First-principles data

Crystal, Symmetry, System, Method, Remark, Result
an extra Ir atom in amorphous Hf2Si2O5N2, -, "charge 0, mean over cells' lowest sites", PBEsol on r2SCAN geometries, not checked against measurements; a learned potential made the glass, solution energy (against bulk Ir) 3.00 eV; solution energy (against a free Ir atom) -5.37 eV
wurtzite GaN, -, "P_N-Be_Ga complex, charge 0, spin 1/2, about Cs symmetry, nucleus: Ga with 3 N at 1.92 to 1.93 Å and 1 P at 2.25 Å, 2.25 Å from the atom with the most spin", PBEsol on HSE06 geometries, the isotropic part lacks core polarization, isotropic ⁶⁹Ga hyperfine coupling a -29.7 MHz; axial ⁶⁹Ga hyperfine coupling b (A∥ = a + 2b) 3.32 MHz
2H-MoS₂, P6₃/mmc, "O_S-F_S complex, 2H polytype, lattice fixed to experiment, defect charge 0, point group Cs", RPBE, -, mean distance from O to 3 Mo neighbours (for the defect's O) 2.051 Å; mean distance from F to 2 Mo neighbours (for the defect's F) 2.176 Å
Nb6 on θ-TaN(0001) terminated by a full NH layer in place of the next N, -, most stable flat-lying geometry, PBEsol, an idealized termination, shortest Nb-Nb distance within the cluster 2.24 Å; shortest distance to a surface H atom 2.05 Å; net Bader charge on the cluster 3.63 e; net Hirshfeld spin moment on the cluster 0.3 μB; adhesion energy against the free cluster frozen in this shape (positive if bound) 10.50 eV